Computed values

1. trigonal InGaBN3 (P3m1, trigonal): r²SCAN electron effective mass 0.18 m_e
2. Zn3SeTe2 (Cmc21), +4.5% biaxial strain in the (001) plane: PBE volume 29 Å³/atom
3. monoclinic GeSn3S5Se3 (Pm, monoclinic): PBE0@PBE theoretical smallest direct gap 1.868 eV
4. cubic HfSr2GeO6 (Fm-3m, cubic), same cell size and shape as Sr2HfSnO6: PBE theoretical smallest direct gap 2.933 eV